Computed values

## wolframite-type MgMoO₄ (space group P2/c, monoclinic), Bi substituting for Mo (Bi_Mo), on 1 of 4 sublattice sites
PBEsol results
substitution energy: 6.94 eV

## tetragonal NbVGe₂Sb₂ (space group P4mm, tetragonal), Ti substituting for Nb (Ti_Nb), on 1 of 4 sublattice sites
HSE06 results
remark: doubtful: it includes the strain energy of another functional's geometry
substitution energy: -0.09 eV

## tetragonal SrPtGa₃ (space group I4mm, tetragonal), Ag substituting for Pt (Ag_Pt), on 1 of 5 sublattice sites
SevenNet-l3i5 (machine-learned potential) results
substitution energy: 1.52 eV

## rhombohedral Ba₈Pd₃Cu (space group R3̄m, rhombohedral), Pt substituting for Pd (Pt_Pd), on 1 of 6 sublattice sites
BLYP results
remark: doubtful: it includes the strain energy of another functional's geometry
substitution energy: -0.69 eV

## Sc2CuSi3 (space group Fmmm), Pt substituting for Cu, 1 in 6
HSE06 results
substitution energy: -1.73 eV

## orthorhombic MgLa₂Ir₄Si₃ (space group C222, orthorhombic), Ni substituting for Ir (Ni_Ir) (site 2 of 3), on 1 of 12 sublattice sites
MACE-MPA-0 (machine-learned potential) results
substitution energy: 0.94 eV

## orthorhombic SnSi₄ (space group Imm2, orthorhombic), Pb substituting for Sn (Pb_Sn), on 1 of 10 sublattice sites
r2SCAN+rVV10 results
substitution energy: 0.68 eV

## trigonal HfZr₂SnS₈ (space group P3m1, trigonal), Cl substituting for S (Cl_S) (site 1 of 8), on 1 of 24 sublattice sites
HSE06+D3(BJ) results
remark: doubtful: it includes the strain energy of another functional's geometry
substitution energy: 0.33 eV

## RuCu3Al8 (space group Pm-3m), Li substituting for Cu, 1 in 6
BEEF-vdW results
substitution energy: 1.07 eV

## R-phase BiFeO₃, Hf substituting for Bi (Hf_Bi), on 1 of 6 sublattice sites
HSE06 results
remark: doubtful: it includes the strain energy of another functional's geometry
substitution energy: -5.85 eV

## monoclinic MgTi₅Ni₆ (space group C2/m, monoclinic), Sc substituting for Ti (Sc_Ti) (site 2 of 3), on 1 of 10 sublattice sites
HSE06 results
substitution energy: -0.20 eV

## rock-salt TiC (space group Fm-3m), As substituting for Ti, 1 in 16
PBEsol results
substitution energy: 6.75 eV

## L12 Pd3Sn (space group Pm-3m), Ta substituting for Pd, 1 in 24
r²SCAN results
remark: doubtful
substitution energy: 1.13 eV

## monoclinic Ge₃Si (space group P2₁/m, monoclinic), As substituting for Ge (As_Ge) (site 4 of 6), on 1 of 24 sublattice sites
MACE-MPA-0 (machine-learned potential) results
substitution energy: 0.03 eV

## Nb2Ir2GaBi (space group Fdd2), Fe substituting for Ir, 1 in 8
r2SCAN+rVV10 results
remark: doubtful: it includes the strain energy of another functional's geometry
substitution energy: 1.92 eV

## tetragonal Hf₅PtZn₄ (space group P4/mmm, tetragonal), Hg substituting for Zn (Hg_Zn) (next to 8 Hf, 1 Pt and 5 Zn), on 1 of 16 sublattice sites
r2SCAN+SOC results
remark: doubtful: it includes the strain energy of another functional's geometry
substitution energy: 0.44 eV

## trigonal AuCu₂InSn₄ (space group P3̄m1, trigonal), Pt substituting for Cu (Pt_Cu), on 1 of 8 sublattice sites
MACE-MPA-0 (machine-learned potential) results
substitution energy: -1.19 eV

## monoclinic In₄PAs₃ (space group Pm, monoclinic), Se substituting for P (Se_P), on 1 of 4 sublattice sites
MS-B86bl results
remark: doubtful: it includes the strain energy of another functional's geometry
substitution energy: -0.18 eV

## hexagonal Sc₃GaO (space group P6₃/mmc, hexagonal), Al substituting for Ga (Al_Ga), on 1 of 6 sublattice sites
LDA results
remark: doubtful: it includes the strain energy of another functional's geometry
substitution energy: 0.40 eV

## trigonal MgCd₅Se₄Te₂ (space group P3m1, trigonal), P substituting for Se (P_Se) (site 3 of 4), on 1 of 12 sublattice sites
PET-OMat-S (machine-learned potential) results
substitution energy: 1.53 eV

## orthorhombic WMo₄Ge₁₀ (space group Fmmm, orthorhombic), Bi substituting for Ge (Bi_Ge) (next to 5 Ge, 2 Mo and 3 W), on 1 of 30 sublattice sites
r²SCAN results
substitution energy: 2.54 eV

## monoclinic Mg₂Si₂P₃As (space group C2, monoclinic), Te substituting for P (Te_P) (site 2 of 2), on 1 of 12 sublattice sites
AM05 results
remark: doubtful: it includes the strain energy of another functional's geometry
substitution energy: 1.28 eV

## CsCl-type ScCo, Ir substituting for Co (Ir_Co), on 1 of 16 sublattice sites
r²SCAN results
substitution energy: -1.82 eV

## orthorhombic In₃GaAs₂Sb₂ (space group Amm2, orthorhombic), Cd substituting for In (Cd_In) (site 2 of 2), on 1 of 12 sublattice sites
PET-OMAD-S (machine-learned potential) results
substitution energy: 0.49 eV

## orthorhombic Ag₂FeSnS₄ (space group Fmm2, orthorhombic), Bi substituting for Sn (Bi_Sn), on 1 of 4 sublattice sites
HSE06 results
remark: doubtful: it includes the strain energy of another functional's geometry
substitution energy: 1.74 eV

## cubic Y₃Ni₆Al₂ (space group Im3̄m, cubic), Zr substituting for Y (Zr_Y), on 1 of 12 sublattice sites
r²SCAN results
substitution energy: 0.00 eV

## monoclinic SrRh₂As₂ (space group P2₁/c, monoclinic), La substituting for Sr (La_Sr), on 1 of 8 sublattice sites
MACE-MPA-0 (machine-learned potential) results
substitution energy: -0.50 eV

## WPt4 (space group C2/m), Cu substituting for Pt, 1 in 24
HSE06 results
remark: doubtful: it includes the strain energy of another functional's geometry
substitution energy: 0.00 eV

## tetragonal IrIn₃ (space group P4₂/mnm, tetragonal), Tl substituting for In (Tl_In) (2-fold site), on 1 of 24 sublattice sites
HSE06 results
substitution energy: 0.56 eV

## rhombohedral Na₂ScO₆I (space group R3̄, rhombohedral), Br substituting for I (Br_I), on 1 of 4 sublattice sites
r2SCAN+D3(BJ)+SOC results
substitution energy: 5.09 eV

## cubic K₂TaRuO₆ (space group Fm3̄m, cubic), Ti substituting for Ta (Ti_Ta), on 1 of 4 sublattice sites
TM results
remark: not the ground state; doubtful: it includes the strain energy of another functional's geometry
substitution energy: 0.99 eV

## tetragonal LaNbPO (space group P4/nmm, tetragonal), N substituting for O (N_O), on 1 of 8 sublattice sites
r²SCAN results
substitution energy: 4.57 eV